Simulation summary

TiIn3O6 [R3] by RPBE => maximum local spin moment 0.345 Bohr magnetons
orthorhombic ZnCl2, (100) surface, 12.8 Å slab by HSE06@PBE => electron affinity χ 3.46 eV